DFT results

LAK on r²SCAN geometries gives a Ga atom (bonded to 4 O; 3.75 Å from the defect) at an O vacancy holding two H (charge 0; as two H on metals; the missing O was bonded to 3 Ga; nearest metals Ga at 1.8 Å, Ga at 2.1 Å, Ga at 2.2 Å, Ga at 3.1 Å and Zn at 3.4 Å) in amorphous Ga-Zn oxide (Ga:Zn = 5:1) (remark: such values missed their lab check; a learned potential made the glass) a quadrupole coupling C_Q of ⁷¹Ga of -16.3 MHz.

HSE06 on r²SCAN geometries gives a Ga atom (bonded to 4 O; 3.10 Å from the defect) at an O vacancy holding one H (charge -1; as H on metal; the missing O was bonded to 1 In, 1 Ga and 1 Zn; nearest metals Zn at 1.7 Å, In at 1.9 Å, Ga at 2.3 Å, Ga at 2.6 Å and Ga at 3.1 Å) in InGaZnO4 (amorphous) (remark: such values missed their lab check; a learned potential made the glass; it may ionize in a larger cell; metals trap two of the electrons, and in HSE06 such forms are almost never as stable as charge +1) a quadrupole coupling C_Q of ⁷¹Ga of -13.8 MHz.

HSE06 on r²SCAN geometries predicts that a Ga atom (bonded to 4 O; 3.94 Å from the defect) at an O vacancy (charge 0; the missing O was bonded to 1 Ga and 2 Zn; nearest metals Zn at 1.5 Å, Ga at 1.7 Å, Zn at 1.9 Å, Ga at 3.2 Å and In at 3.6 Å) in amorphous multicomponent oxide with In, Ga and Zn cations in a mole ratio of 1:4:1 (remark: such values missed their lab check; a learned potential made the glass; includes a lasting rearrangement of the glass) has a quadrupole coupling C_Q of ⁷¹Ga of 18.0 MHz.

LAK on r²SCAN geometries gives a Ga atom (bonded to 5 O at 1.86 to 2.01 Å) in Ga2O3 (amorphous) (quenched sample no. 7, free of defects) (remark: such values missed their lab check; a learned potential made the glass) a quadrupole coupling C_Q of ⁷¹Ga of -6.7 MHz.

LAK on r²SCAN geometries predicts that a Ga atom (bonded to 5 O; to 4 O without the defect; 2.32 Å from the defect) at an O vacancy with one H 6.8 Å away (charge +1; as H on metal; the missing O was bonded to 2 In, 1 Ga and 1 Zn; the metals nearest to the vacant site are Zn at 1.9 Å, In at 1.9 Å, Ga at 2.3 Å, In at 2.5 Å and In at 3.4 Å) in amorphous In-Ga-Zn oxide (In:Ga:Zn = 3:2:1) (remark: such values missed their lab check; a learned potential made the glass; includes a lasting rearrangement of the glass) has a quadrupole coupling C_Q of ⁷¹Ga of -24.5 MHz.

r2SCAN predicts that a Ga atom (bonded to 4 O; to 5 O without the defect; 2.59 Å from the defect) at interstitial H (charge -1; as a hydroxyl; nearest metals Zn at 2.5 Å, Zn at 2.5 Å, Ga at 2.6 Å, Ga at 2.6 Å and Ga at 2.9 Å) in amorphous multicomponent oxide with In, Ga and Zn cations in a mole ratio of 1:2:1 (remark: such values missed their lab check; a learned potential made the glass; metals trap two of the electrons, and in HSE06 such forms are almost never as stable as charge +1; includes a lasting rearrangement of the glass) has a quadrupole coupling C_Q of ⁷¹Ga of 14.7 MHz and a field-gradient asymmetry η of 0.23.

HSE06 on r²SCAN geometries predicts that a Ga atom (bonded to 4 O; 3.47 Å from the defect) at an O vacancy holding two H (charge +2; as one H on metal and a hydroxyl; the missing O was bonded to 2 Ga and 1 Zn; nearest metals Ga at 1.9 Å, Ga at 1.9 Å, Ga at 3.5 Å, Zn at 3.8 Å and Ga at 3.8 Å) in amorphous Ga-Zn oxide (Ga:Zn = 1:1) (remark: such values missed their lab check; a learned potential made the glass; includes a lasting rearrangement of the glass) has a quadrupole coupling C_Q of ⁷¹Ga of 12.1 MHz.

HSE06 on r²SCAN geometries gives a Ga atom (bonded to 5 O; 2.48 Å from the defect) at interstitial H (charge +1; as a hydroxyl; nearest metals Ga at 2.5 Å, Ga at 2.6 Å, Ga at 2.7 Å, Zn at 2.9 Å and Ga at 2.9 Å) in Ga-Zn-O in the amorphous phase (Ga:Zn at. ratio 2:1) (remark: such values missed their lab check; a learned potential made the glass; includes a lasting rearrangement of the glass) a quadrupole coupling C_Q of ⁷¹Ga of 10.9 MHz.

LAK on r²SCAN geometries gives a Ga atom (bonded to 4 O at 1.81 to 1.87 Å) (the 3rd highest in coupling of 3 such) in amorphous multicomponent oxide with In, Ga and Zn cations in a mole ratio of 2:3:1 (quenched sample no. 7, free of defects) (remark: such values missed their lab check; a learned potential made the glass; the sign means little, as η is near 1) a quadrupole coupling C_Q of ⁷¹Ga of -10.8 MHz.

r²SCAN with semicore states gives a Ga atom (bonded to 5 O at 1.86 to 2.06 Å) in In-Ga-O in the amorphous phase (In:Ga at. ratio 2:1) (quenched sample no. 5, free of defects) (remark: such values missed their lab check; a learned potential made the glass) a quadrupole coupling C_Q of ⁷¹Ga of 14.1 MHz.

HSE06 on r²SCAN geometries gives a Ga atom (bonded to 4 O; 3.69 Å from the defect) at an O vacancy (charge 0; the missing O was bonded to 3 Ga; nearest metals Ga at 1.5 Å, Ga at 1.6 Å, Ga at 2.3 Å, In at 3.5 Å and Ga at 3.7 Å) in In-Ga-O in the amorphous phase (In:Ga at. ratio 1:5) (remark: such values missed their lab check; a learned potential made the glass) a quadrupole coupling C_Q of ⁷¹Ga of -16.9 MHz.

r²SCAN with semicore states predicts that a Ga atom (bonded to 4 O at 1.83 to 1.88 Å) (the higher in coupling of 2 such) in In-Ga-O in the amorphous phase (In:Ga at. ratio 1:1) (quenched sample no. 6, free of defects) (remark: such values missed their lab check; a learned potential made the glass) has a quadrupole coupling C_Q of ⁷¹Ga of 28.6 MHz.

r2SCAN gives a Ga atom (bonded to 4 O; 2.44 Å from the defect) at interstitial H (charge +1; as a hydroxyl; nearest metals Zn at 2.3 Å, Ga at 2.4 Å, Zn at 2.5 Å, Ga at 2.6 Å and Zn at 3.1 Å) in amorphous multicomponent oxide with In, Ga and Zn cations in a mole ratio of 1:1:4 (remark: such values missed their lab check; a learned potential made the glass; includes a lasting rearrangement of the glass) a quadrupole coupling C_Q of ⁷¹Ga of -13.7 MHz and a field-gradient asymmetry η of 0.84.

r2SCAN predicts that a Ga atom (bonded to 4 O; 3.68 Å from the defect) at interstitial H (charge -1; as H on metal; nearest metals In at 1.8 Å, In at 1.9 Å, Zn at 2.7 Å, Zn at 3.0 Å and In at 3.2 Å) in amorphous In-Ga-Zn oxide (In:Ga:Zn = 2:1:1) (remark: such values missed their lab check; a learned potential made the glass; usually not the lowest form at this charge; the sign means little, as η is near 1) has a quadrupole coupling C_Q of ⁷¹Ga of -13.0 MHz and a field-gradient asymmetry η of 0.99.

LAK on r²SCAN geometries predicts that a Ga atom (bonded to 5 O; 3.96 Å from the defect) at an O vacancy holding two H (charge 0; as two H on metals; the missing O was bonded to 3 Ga; nearest metals Ga at 1.9 Å, Ga at 2.3 Å, Ga at 2.7 Å, Ga at 3.0 Å and Ga at 3.3 Å) in In-Ga-O in the amorphous phase (In:Ga at. ratio 1:2) (remark: such values missed their lab check; a learned potential made the glass; includes a lasting rearrangement of the glass) has a quadrupole coupling C_Q of ⁷¹Ga of -25.7 MHz.

HSE06 on r²SCAN geometries gives a Ga atom (bonded to 4 O; 3.44 Å from the defect) at an O vacancy (charge 0; the missing O was bonded to 1 Ga and 3 Zn; nearest metals Ga at 1.6 Å, Zn at 1.6 Å, Zn at 2.1 Å, Zn at 2.4 Å and Ga at 3.4 Å) in amorphous multicomponent oxide with In, Ga and Zn cations in a mole ratio of 1:3:6 (remark: such values missed their lab check; a learned potential made the glass) a quadrupole coupling C_Q of ⁷¹Ga of 9.0 MHz.

LAK on r²SCAN geometries predicts that a Ga atom (bonded to 4 O at 1.86 to 1.89 Å) in Ga-Zn-O in the amorphous phase (Ga:Zn at. ratio 1:2) (quenched sample no. 3, free of defects) (remark: such values missed their lab check; a learned potential made the glass) has a quadrupole coupling C_Q of ⁷¹Ga of -3.9 MHz.